Calculated properties

compound, symmetry, functional, B0 [GPa]
Co1 Ge2 Ru1 Sr1, No. 119, DFT (PBEsol), 91
Ca1 Mg1 Rb2 Sb2, No. 115, DFT (PBEsol), 21
Ge5 Pb2 Si3, No. 160, PET-OMat-S (machine-learned potential), 49
Y3AlN, Pm-3m, DFT (LDA), 101